compound  system  method  remark  result  experiment
Fm-3m PtIn2(111) on Pnma Sb2Se3(100)  -  r2SCAN+rVV10 with HSE06 band edges  this method failed a lab check: a barrier's change between two metals on one substrate  electron barrier 0.30 eV; hole barrier 1.04 eV  -
cubic BaNbO3(110) on a tetragonal CuGaSe2(110) substrate  -  r2SCAN+rVV10 with HSE06 band edges  this method failed a lab check: a barrier's change between two metals on one substrate  electron barrier 0.01 eV; hole barrier 1.35 eV  -
β-DyH2(111) on a cubic ZnSe2(100) substrate  -  r2SCAN+rVV10 with HSE06 band edges  this method failed a lab check: a barrier's change between two metals on one substrate; 4f levels left out  electron barrier 0.70 eV; hole barrier 0.96 eV  -
cubic YPd3(111) on a rhombohedral MoS2(0001) substrate  -  r2SCAN+rVV10 with HSE06 band edges  this method failed a lab check: a barrier's change between two metals on one substrate  electron barrier 0.47 eV; hole barrier 0.94 eV  -
Ru deposited on AlGaSb2(110)  -  r2SCAN with HSE06 band edges  this method failed a lab check: a barrier's change between two contacts on one III–V crystal; this method failed a lab check: a barrier's change between two nitrides or other such compounds on Si or Ge  electron barrier 0.40 eV; hole barrier 0.45 eV  -
Os deposited on c-BN(110)  -  r2SCAN with HSE06 band edges  this method failed its lab check  electron barrier 3.42 eV; hole barrier 2.36 eV  -
TiAl deposited on Si(001)  -  r2SCAN with HSE06 band edges  this method failed its lab check  electron barrier 0.30 eV; hole barrier 0.82 eV  -
Zr on Cd2SeTe(001)  -  r2SCAN with HSE06 band edges  this method failed a lab check: a barrier's change between two contacts on one III–V crystal; this method failed a lab check: a barrier's change between two nitrides or other such compounds on Si or Ge  electron barrier -0.05 eV; hole barrier 1.14 eV  -
TiC deposited on Ge(111)  -  r2SCAN with HSE06 band edges  this method failed its lab check  electron barrier 0.70 eV; hole barrier -0.05 eV  -
V deposited on Si(001)  -  r2SCAN with HSE06 band edges  -  electron barrier 0.44 eV; hole barrier 0.68 eV  V on Si: Schottky barrier for electrons 0.61 eV ((111) face, n-type, polycrystalline contact, XPS)
Y2In deposited on Ge(001)  -  r2SCAN with HSE06 band edges  this method failed its lab check  electron barrier 0.24 eV; hole barrier 0.41 eV  -
Mo2C deposited on ZnSe(001)  -  r2SCAN with HSE06 band edges  this method failed a lab check: a barrier's change between two contacts on one III–V crystal; this method failed a lab check: a barrier's change between two nitrides or other such compounds on Si or Ge  electron barrier 1.42 eV; hole barrier 0.87 eV  -
Si→N substitution at the MoSi2(110)/Si(001) junction interface  1.12×10¹⁴/cm²  HSE06  another sort of site lies lower; an idealized interface; the same calculation in r2SCAN failed its lab check  electron barrier 0.75 eV; hole barrier 0.40 eV  -
amorphous Ta2Zr2O9/4H-SiC interface  -  r2SCAN with hybrid band edges  a learned potential made the glass; this method failed a lab check: barrier for electrons  electron barrier 0.323 eV  -
Cl interstitial at the B-type NiSi2(111)/Si(111) interface  1.95×10¹⁴/cm²  r²SCAN  another sort of site lies lower; an idealized interface; this method failed its lab check  electron barrier 0.16 eV; hole barrier 0.62 eV  -
LaRu2 deposited on AlN(0001)  -  r2SCAN with HSE06 band edges  this method failed its lab check  electron barrier 2.63 eV; hole barrier 2.98 eV  -
NiSi2 deposited on Si(001), with Ir segregated at the interface  -  r2SCAN with HSE06 band edges  this method failed its lab check  electron barrier 0.36 eV; hole barrier 0.76 eV  -
P6/mmm HfB2(10-11) on F-43m AlSb(110)  -  r2SCAN+rVV10 with HSE06 band edges  this method failed a lab check: a barrier's change between two metals on one substrate  electron barrier 0.76 eV; hole barrier 0.79 eV  -
Fm-3m LaBi(100) on Fm-3m Rb2TeCl6(100)  -  r2SCAN+rVV10 with HSE06 band edges  this method failed a lab check: a barrier's change between two metals on one substrate  electron barrier 0.65 eV; hole barrier 2.43 eV  -
Cr3Si deposited on Si(110), with Al segregated at the interface  -  r2SCAN with HSE06 band edges  this method failed its lab check  electron barrier 0.49 eV; hole barrier 0.63 eV  -
CoSi2 deposited on Si(111), with Ba segregated at the interface  -  r2SCAN with HSE06 band edges  this method failed its lab check  electron barrier 0.64 eV; hole barrier 0.48 eV  -
S in place of Ge at the interface of TiGe2(010) on Ge(001)  1.24×10¹⁴ per cm²  HSE06  an idealized interface; the same calculation in r2SCAN failed its lab check  electron barrier 0.60 eV; hole barrier 0.15 eV  -
cubic LuMg(100) on a tetragonal BaWO4(001) substrate  -  r2SCAN+rVV10 with HSE06 band edges  this method failed a lab check: a barrier's change between two metals on one substrate  electron barrier 0.74 eV; hole barrier 5.48 eV  -
Pm-3m TaIr3(111) on Ibam SiS2(100)  -  r2SCAN+rVV10 with HSE06 band edges  this method failed a lab check: a barrier's change between two metals on one substrate  electron barrier 2.05 eV; hole barrier 1.83 eV  -
GdFeO3-type SrRuO3(100) on a rhombohedral BiFeO3(11-20) substrate  -  r2SCAN+rVV10 with HSE06 band edges  this method failed a lab check: a barrier's change between two metals on one substrate  electron barrier 1.41 eV; hole barrier 1.97 eV  -
Hf-ended SrHfO3(101) (orthorhombic perovskite type)–CuPd(110) interface  -  r2SCAN+rVV10 with HSE06 band edges  -  electron barrier 3.12 eV  -
hexagonal AuSn(0001) on an orthorhombic RuP2(010) substrate  -  r2SCAN+rVV10 with HSE06 band edges  this method failed a lab check: a barrier's change between two metals on one substrate  electron barrier 0.01 eV; hole barrier 1.03 eV  -
rhombohedral Ni3C(01-12) on an orthorhombic BiNbO4(110) substrate  -  r2SCAN+rVV10 with HSE06 band edges  this method failed a lab check: a barrier's change between two metals on one substrate  electron barrier 1.24 eV; hole barrier 2.91 eV  -
amorphous Al0.6Y0.4O1.29N0.14/GaN interface  -  r2SCAN with hybrid band edges  a learned potential made the glass; this method failed a lab check: barrier for electrons  electron barrier 1.726 eV  -
HfSi2 on 6H-SiC(000-1)  -  r2SCAN with HSE06 band edges  this method failed its lab check  electron barrier 1.51 eV; hole barrier 1.40 eV  -
Cmcm Hf3AlN(001) on P4/nmm NdOCl(001)  -  r2SCAN+rVV10 with HSE06 band edges  this method failed a lab check: a barrier's change between two metals on one substrate; 4f levels left out  electron barrier 1.36 eV; hole barrier 4.58 eV  -
Pt deposited on GaAs(110)  -  r2SCAN with HSE06 band edges  this method failed a lab check: a barrier's change between two contacts on one III–V crystal; this method failed a lab check: a barrier's change between two nitrides or other such compounds on Si or Ge  electron barrier 0.70 eV; hole barrier 0.53 eV  Pt on GaAs: Schottky barrier for electrons 0.94 eV (300 K, n-type, vacuum-cleaved surface, capacitance-voltage), Schottky barrier for holes 0.48 eV (p-type, vacuum-cleaved surface, capacitance-voltage)